Computed values

vacant O site near the interface of orthorhombic-phase Hf0.5Zr0.5O2(100) on amorphous SiO2, 0.3 Å into the orthorhombic Hf0.5Zr0.5O2 from interface 1, total charge 0, reaction: the O vacancy + H2 → 2 H on its cations | r²SCAN (remark: one path at one site in one model; the bonds that change differ from those named; the reactants have a lower arrangement; not checked against measurements) | initial-state energy on the reaction path, measured from the bare neutral site and isolated H2 0.49 eV
single O2 molecule in an interstitial position in amorphous InGaZnO4 cooled from the melt at 270 K/ps, at a site beside a void where it rests at charge 0 as a triplet O2 molecule, with O bonded to In at 2.60 Å, and O bonded to Zn at 2.37 Å | DD-PBE0 (remark: a learned potential made the glass; not checked against measurements, and a related check on crystals missed; one site in one model) | effective correlation energy U 0.48 eV
tantalum- and nitrogen-doped TiO2 anatase (1 Ta in place of titanium and 1 N in place of oxygen in 8 formula units), lowest arrangement found, stress-free, space group Cm, the ideal anatase cell's axes a ≤ b | GGA-PBEsol (remark: the same calculation in r2SCAN+rVV10 missed its lab check) | wavenumber of the soft transverse optical phonon polarised along a 236 cm-1 | frequency of the b-polarised soft phonon 117 cm-1 | soft-mode frequency along the c axis 312 cm-1 | relative weight of the soft mode in the phonon part of the permittivity (E ∥ a) 0.57 | fractional soft-mode contribution to ε_ion along b 0.11 | soft-mode fraction of the ionic dielectric constant along c 0.52
NbI2⁺ formation from gas-phase NbI3 (e⁻ + NbI3 → NbI2⁺ + I + 2e⁻) | B2GP-PLYP-D3(BJ)//ωB97X-D3(BJ) (remark: not checked against measurements; includes a large, rough spin-orbit shift) | E_th (thermochemical, 0 K) 10.58 eV
gas-phase ligand exchange Ru(dmpd)2 + AlH3 → RuH(dmpd) + AlH2(dmpd), dmpd: 2,4-dimethylpentadienyl | ωB97X-D3(BJ) | distance between the newly bonded Ru and H atoms in the first product 1.64 Å | Mayer bond order of the first product's new ruthenium–hydrogen bond 0.88 | Hirshfeld atomic charge of ruthenium in product 1 0.33 e | r_Al–C (new bond in product 2) 2.00 Å | Al-C Mayer BO (bond formed, product 2) 1.53 | partial atomic charge of aluminum in the second product (Hirshfeld method) 0.34 e
an isolated pair of neutral La and Hg atoms, lowest electronic state found, relative to the separate atoms | scalar-relativistic Hartree-Fock (remark: not checked against measurements) | pair interaction energy at an interatomic distance of 0.4 Å 9407.3 eV | pair interaction energy at an interatomic distance of 0.45 Å 6600.8 eV | pair interaction energy at an interatomic distance of 0.5 Å 4789.0 eV | pair interaction energy at an interatomic distance of 0.6 Å 2661.3 eV | pair interaction energy at an interatomic distance of 0.7 Å 1541.0 eV | pair interaction energy at an interatomic distance of 0.8 Å 940.1 eV
gaseous Ti(NMe2), name: (dimethylamido)titanium | B2GP-PLYP-D3(BJ)//ωB97X-D3(BJ) (remark: the doublet is spin-contaminated, so the true gap may differ much; a ground state's spin is unsure) | ΔE_el(quartet → doublet) 0.33 eV
gas-phase dissociative electron attachment e⁻ + SiH2Me2 → SiH2Me⁻ + CH3 | ωB97M-V//ωB97X-D3(BJ) (remark: not checked against measurements) | E_th (thermochemical, 0 K) 2.72 eV
product adduct in the gas-phase ligand-exchange reaction of MoCl5 with AlH(CH3)2 to give MoHCl4 and Al(CH3)2Cl, doublet | ωB97M-V//ωB97X-D3(BJ) (remark: not checked against measurements) | 298 K enthalpy referenced to the isolated reactants -207.8 kJ/mol
a-In–Ga–Zn–O with cation ratio In:Ga:Zn = 1:3:2, O atom (of a hydroxyl; neighbours Zn at 1.99 Å (which has 5 O), Zn at 2.01 Å (4 O); H at 0.969 Å; 0.97 Å from the defect) at interstitial H (charge -1; as a hydroxyl; nearest metals Zn at 2.4 Å, Zn at 2.5 Å, Zn at 2.8 Å, In at 2.9 Å and Ga at 2.9 Å) | HSE06 ΔSCF on r²SCAN geometries (remark: a learned potential made the glass; metals trap two of the electrons, and in HSE06 such forms are almost never as stable as charge +1; without the cell's charged background, about 0.2 eV higher per unit of positive charge) | XPS chemical shift ΔE_b of the O 1s level relative to its mean in the defect-free film 0.83 eV
2H-aluminum nitride, Ta incorporated on the Al sublattice, charge +2, atom: Al with 4 N at 1.85 to 1.96 Å, 3.1 Å from the defect | r²SCAN ΔSCF (remark: such values missed their lab check, which had only other elements) | Al 2p core-electron binding energy shift (ΔCEBE) relative to the pristine lattice 1.13 eV | initial-state component of the aluminum 2p XPS chemical shift, referenced to the defect-free host 1.15 eV | screening contribution to the Al 2p binding-energy shift with respect to the pristine crystal -0.02 eV
organosilicate glass (SiCOH) with 25% of its bridges as Si-CH2-Si (Si32C16O48H32 model), reaction Si-C + H2O → Si-OH + H-C of one molecule with one Si-C bond, at the bond with the lowest transition state found | PBE0-D3(BJ) on r²SCAN+rVV10 geometries (remark: barely checked against measurements; the glass is a bond-switching model; probably about 0.2 eV too low, to judge by coupled cluster on molecules) | barrier height from the molecule's lowest-energy configuration adjacent to the bond 2.10 eV
bare Ru(0001) surface, reaction HfCp(NMe2)3 → C11H22HfN3* + H* (by C-H scission; HfCp(NMe2)3 = (cyclopentadienyl)tris(dimethylamido)hafnium) at a full inhibitor layer of CF3COOH (bound by CF3COOH → C2O2F3* + ½ H2; 6.3 per nm²), 1.57 nm² cell, gas at 10 Pa | transition-state theory on r²SCAN+rVV10 (remark: not checked against measurements; from a constrained structure, not a true saddle; the adsorbed precursor is ionized, so this holds only at about one per cell; the final products' energy is unknown; the inhibitors move aside, over an unknown barrier; with estimated vibrations) | log10(r_net / s⁻¹) per site at 150 °C, competing reactions neglected -52.8 | log10(r_net / s⁻¹) per site at 250 °C, competing reactions neglected -44.0 | log10(r_net / s⁻¹) per site at 350 °C, competing reactions neglected -38.1
Σ59 (7-13)[11-2] symmetric tilt grain boundary in CsCl-type NiAl | GGA-PBEsol (remark: not checked against measurements) | W_sep 3.63 J/m2
beta-Ga2O3 [C2/m], Li on Ga's site, on the Ga site with 4 O neighbours at a mean 1.84 Å, net spin 1 μB at charge -1 and 0 μB at charge -2, in a metastable form at charge -2 | HSE (remark: such energies were too low in their lab check) | vertical optical emission energy, conduction band to defect, charge -1 before capture 1.04 eV | E_opt (vertical), electron photoionization to the conduction band from charge -2 3.46 eV
the gas-phase dissociative ionization e⁻ + Mg(SMe)2 → Mg(SMe)⁺ + SMe + 2 e⁻ | B2GP-PLYP-D3(BJ)//ωB97X-D3(BJ) (remark: not checked against measurements) | E_th (thermochemical, 0 K) 10.17 eV
gaseous W(NMe2), name: (dimethylamido)tungsten | ωB97X-D3(BJ) | ZPE 2.238 eV
Mo(N(CH3)2)4 adsorbed on Mo/Si-terminated tetragonal MoSi2(110) | r²SCAN+rVV10//rev-vdW-DF2 (remark: the same calculation in rev-vdW-DF2 missed its lab check) | adsorption energy E_ads (negative = bound) -4.35 eV | E_f (vs. Mo(s), CH4(g), NH3(g), H2(g)) 5.88 eV
polar o-ZrO2 with 3.12% of the cations replaced by Sr and 1.56% of the O sites left vacant as compensation, (001) film at +3% biaxial strain, one quasi-random Zr31SrO63 cell, uniform polarization reversal with the polar and spacer layers swapping roles | r²SCAN+rVV10 (remark: not checked against measurements; the path passes a structure below both polar states) | polarisation switching barrier 10.7 meV per formula unit
antifluorite diiridium phosphide, (001) top surface, current in that plane and perpendicular to [110], single crystal with fully diffuse surfaces | r²SCAN + a Boltzmann size-effect model (remark: not checked against measurements; its bulk resistivity comes from a calculation that missed its lab check; the lattice has imaginary phonons at 295 K in one or more functionals) | 295 K resistivity of a square nanowire, 5 nm × 5 nm cross-section 23.5 μΩ·cm | 295 K resistivity of a square nanowire, 10 nm × 10 nm cross-section 13.6 μΩ·cm | 295 K resistivity of a square nanowire, 20 nm × 20 nm cross-section 8.55 μΩ·cm
Al-terminated θ-CuAl2(110) roughened by 0.75 monolayer of its own atoms on random lattice sites, mean of 2 samples, cut with its top layer 1.35 Å above the next (Al) layer, termination variant 1, 163 Å² surface cell | PBEsol + Boltzmann transport (remark: the same calculation in r2SCAN missed its lab check on pure metals) | surface diffuseness 1 − p (0 = fully specular) 0.868 | current-direction-averaged slope of film resistivity versus inverse thickness per surface, thick-film limit 10.84 μΩ cm nm | surface-scattering contribution to the resistivity–thickness product per surface, thick-film limit, current along [001] 10.08 μΩ cm nm | surface-scattering contribution to the resistivity–thickness product per surface, thick-film limit, current along [1-10] 11.60 μΩ cm nm
electron-induced cleavage of a free BCl2(NH3) molecule into neutral BCl2, the NH3⁺ fragment ion and 2 outgoing electrons | B2GP-PLYP-D3(BJ)//ωB97X-D3(BJ) (remark: not checked against measurements) | E_th (thermochemical, 0 K) 11.10 eV
the reaction Al(C2H5)F* → AlF* + C2H5* on Al/Rh-terminated RhAl(110) | harmonic transition-state theory on rev-vdW-DF2 (remark: this method missed its lab check on barriers) | 200 °C forward rate constant, log10(k/s⁻¹) 6.3 | 300 °C forward rate constant, log10(k/s⁻¹) 7.4 | 400 °C forward rate constant, log10(k/s⁻¹) 8.2 | base-10 logarithm of the per-site reverse rate constant in s⁻¹ at 300 °C and unit coverages 8.6
Te-doped tetragonal ZrO2 (P42/nmc) with 12.5% of the cation sites substituted, stress-free, one quasi-random Zr28Te4O64 cell | HSE (remark: not checked against measurements; the tetragonal cell is distorted, and is tetragonal only on average) | shortest cell edge in the pseudocubic setting 5.150 Å | middle pseudocubic lattice parameter 5.153 Å | largest of the three pseudocubic cell lengths 5.292 Å
gaseous MoF2Cl3⁻, triplet, anion of: trichlorodifluoromolybdenum | PBE0-D3(BJ)//ωB97X-D3(BJ) (remark: the singlet is spin-contaminated, so the true gap is probably about twice this) | singlet–triplet electronic energy gap (E_S − E_T) 0.33 eV
wurtzite gallium nitride [P6_3mc, no. 186], N self-interstitial neighboring B incorporated on the Ga sublattice, charge +2, spin 1/2, about Cs symmetry, nucleus: Ga with 4 N at 1.93 to 1.95 Å, 4.98 Å from the atom with the most spin | r²SCAN on HSE06 geometries (remark: the isotropic part lacks core polarization; in a test radical the isotropic part was over 25% off the all-electron value) | A_iso(⁶⁹Ga) 7.82 MHz | anisotropic part (A∥ − a_iso)/2 of the ⁶⁹Ga hyperfine interaction 0.68 MHz
β-silicon nitride, interstitial O neighboring a Si vacancy defect, in its lowest form at each charge | HSE (remark: the supercell may bias an open shell's anisotropy; not checked against measurements) | algebraically smallest eigenvalue of P_ij, the elastic dipole tensor, in the -3 charge state with E_F at the valence-band edge (positive if the crystal expands) 7.3 eV | P_2 (principal elastic dipole components ordered P_1 ≤ P_2 ≤ P_3, positive = expansive), q = -3, E_F = E_VBM 14.0 eV | most positive principal value of the elastic dipole tensor for charge state -3, Fermi level pinned at the VBM (positive for an expansive defect) 18.4 eV
Ir_3 on clean rutile TiO2(110), unreacted with the surface | GGA-PBEsol (remark: the same calculation in r2SCAN+rVV10 missed its lab check; depends on the slab's thickness) | energy of the heaped or upright form less the flat-lying form 0.19 eV
Sc(C2H5)Cl2/Al3Sc(111) with mixed Al/Sc termination | r²SCAN+rVV10//rev-vdW-DF2 (remark: the same calculation in rev-vdW-DF2 missed its lab check) | E_f (vs. Sc(s), CH4(g), HCl(g), H2(g)) -4.21 eV
gaseous SnH3Ph, name: trihydrido(phenyl)tin | B2GP-PLYP-D3(BJ)//ωB97X-D3(BJ) (remark: not checked against measurements; the ion is at best metastable) | electron affinity (adiabatic) -0.36 eV | vertical photodetachment energy of the anion 1.20 eV
initially clean Al(110) after adsorption of 26.7 H atoms per nm², reaction 1/2 H2(g) → H(surface), 0.90 nm² cell | RPBE//r²SCAN+rVV10 (remark: r2SCAN+rVV10 missed its lab check; a rebuilt layer, which a real surface needn't reach) | average ΔE of reaction over the coverage range from zero to the present coverage 0.10 eV | average reaction energy from 17.8 per nm² to this coverage 0.02 eV
PH* dissociation to H* and P* on the Si-terminated Mo3Si(110) surface | optB88-vdW//rev-vdW-DF2 (remark: not checked against measurements) | reaction energy at infinite separation of the adsorbed species 0.00 eV